Calculated properties

1. WMo3S8, isolated sheet: Stillinger-Weber (force field) (remark: doubtful: the cell and its end members may not have kept one structure) mixing energy relative to isostructural WS2 and MoS2 sheets 0.048 meV atom⁻¹
2. WMoS4, isolated sheet: GFN1-xTB (tight binding) (remark: doubtful: the cell and its end members may not have kept one structure) mixing energy relative to isostructural WS2 and MoS2 sheets -4.229 meV atom⁻¹
3. W3MoS8, isolated sheet: GGA-PBE (remark: doubtful: the cell and its end members may not have kept one structure) mixing energy relative to isostructural WS2 and MoS2 sheets -1.804 meV atom⁻¹